CuFeIO6 (Pc)
functional: r2SCAN shifted to the HSE06 gap
onset of direct absorption at 1 per μm: 2.77 eV
calculated onset above band gap: 0.02 eV
onset of direct absorption at 10 per μm: 2.82 eV
direct absorption at 589 nm: 0.00 per μm
efficiency of an ideal solar cell 0.5 μm thick by direct absorption: 7.5 %

BaPu(BO3)2 (R-3)
functional: r2SCAN shifted to the HSE06 gap
onset of direct absorption at 1 per μm: 2.96 eV
calculated onset above band gap: 0.06 eV
onset of direct absorption at 10 per μm: 4.65 eV
direct absorption at 589 nm: 0.00 per μm
efficiency of an ideal solar cell 0.5 μm thick by direct absorption: 4.6 %

C14H14Zr (Cc)
functional: r2SCAN+rVV10 shifted to the HSE06 gap
onset of direct absorption at 1 per μm: 4.38 eV
calculated onset above band gap: 0.07 eV
onset of direct absorption at 10 per μm: 4.58 eV
direct absorption at 589 nm: 0.00 per μm
efficiency of an ideal solar cell 0.5 μm thick by direct absorption: 0.0 %

C8H7NO2S (P21/c)
functional: r2SCAN+rVV10 shifted to the HSE06 gap
onset of direct absorption at 1 per μm: 4.42 eV
calculated onset above band gap: 0.00 eV
onset of direct absorption at 10 per μm: 4.53 eV
direct absorption at 589 nm: 0.00 per μm
efficiency of an ideal solar cell 0.5 μm thick by direct absorption: 0.0 %

YInBr6 (C2)
functional: r2SCAN+rVV10 shifted to the HSE06 gap
onset of direct absorption at 1 per μm: 3.91 eV
calculated onset above band gap: 0.14 eV
onset of direct absorption at 10 per μm: 4.12 eV
direct absorption at 589 nm: 0.00 per μm
efficiency of an ideal solar cell 0.5 μm thick by direct absorption: 0.1 %

CrSnF4 (C2/c)
functional: r2SCAN+U shifted to the HSE06 gap
onset of direct absorption at 1 per μm: 3.15 eV
calculated onset above band gap: 0.29 eV
onset of direct absorption at 10 per μm: 4.89 eV
direct absorption at 589 nm: 0.00 per μm
efficiency of an ideal solar cell 0.5 μm thick by direct absorption: 3.0 %

Na3ZrF7 (Cm)
functional: r2SCAN shifted to the HSE06 gap
onset of direct absorption at 1 per μm: 8.78 eV
calculated onset above band gap: 0.19 eV
onset of direct absorption at 10 per μm: 9.27 eV
direct absorption at 589 nm: 0.00 per μm
efficiency of an ideal solar cell 0.5 μm thick by direct absorption: 0.0 %

Ag2Zr3OF12 (R-3m)
functional: r2SCAN shifted to the HSE06 gap
onset of direct absorption at 1 per μm: 5.65 eV
calculated onset above band gap: 0.52 eV
onset of direct absorption at 10 per μm: 7.69 eV
direct absorption at 589 nm: 0.00 per μm
efficiency of an ideal solar cell 0.5 μm thick by direct absorption: 0.0 %

K5HF4 (C2/m)
functional: r2SCAN shifted to the HSE06 gap
onset of direct absorption at 1 per μm: 5.89 eV
calculated onset above band gap: 0.54 eV
onset of direct absorption at 10 per μm: 6.11 eV
direct absorption at 589 nm: 0.00 per μm
efficiency of an ideal solar cell 0.5 μm thick by direct absorption: 0.0 %

CsHB2P2O9 (P21/c)
functional: r2SCAN shifted to the HSE06 gap
onset of direct absorption at 1 per μm: 8.87 eV
calculated onset above band gap: 0.96 eV
onset of direct absorption at 10 per μm: 9.74 eV
direct absorption at 589 nm: 0.00 per μm
efficiency of an ideal solar cell 0.5 μm thick by direct absorption: 0.0 %

calcium plumbate (Ca2PbO4) (Pbam)
functional: r2SCAN shifted to the HSE06 gap
onset of direct absorption at 1 per μm: 3.17 eV
calculated onset above band gap: 0.42 eV
onset of direct absorption at 10 per μm: 3.76 eV
direct absorption at 589 nm: 0.00 per μm
efficiency of an ideal solar cell 0.5 μm thick by direct absorption: 2.7 %

PbZr(PO4)2 (C2/m)
functional: r2SCAN shifted to the HSE06 gap
onset of direct absorption at 1 per μm: 5.89 eV
calculated onset above band gap: 0.16 eV
onset of direct absorption at 10 per μm: 6.17 eV
direct absorption at 589 nm: 0.00 per μm
efficiency of an ideal solar cell 0.5 μm thick by direct absorption: 0.0 %

C4H4O6Pb (P212121)
functional: r2SCAN+rVV10 shifted to the HSE06 gap
onset of direct absorption at 1 per μm: 5.62 eV
calculated onset above band gap: 0.32 eV
onset of direct absorption at 10 per μm: 5.95 eV
direct absorption at 589 nm: 0.00 per μm
efficiency of an ideal solar cell 0.5 μm thick by direct absorption: 0.0 %

Gd2H2I3Cl (P3m1)
functional: r2SCAN+rVV10 shifted to the HSE06 gap
onset of direct absorption at 1 per μm: 4.41 eV
calculated onset above band gap: 0.41 eV
onset of direct absorption at 10 per μm: 4.79 eV
direct absorption at 589 nm: 0.00 per μm
efficiency of an ideal solar cell 0.5 μm thick by direct absorption: 0.0 %

Ca4NiCo3Si8O24 (P1)
functional: r2SCAN+U shifted to the HSE06 gap
onset of direct absorption at 1 per μm: 4.99 eV
calculated onset above band gap: 0.24 eV
onset of direct absorption at 10 per μm: 7.16 eV
direct absorption at 589 nm: 0.00 per μm
efficiency of an ideal solar cell 0.5 μm thick by direct absorption: 0.0 %

ordered Rb2AuI0.5Br0.5 (P2/m)
functional: r2SCAN+rVV10 shifted to the HSE06 gap
onset of direct absorption at 1 per μm: 3.47 eV
calculated onset above band gap: 0.08 eV
onset of direct absorption at 10 per μm: 3.66 eV
direct absorption at 589 nm: 0.00 per μm
efficiency of an ideal solar cell 0.5 μm thick by direct absorption: 1.4 %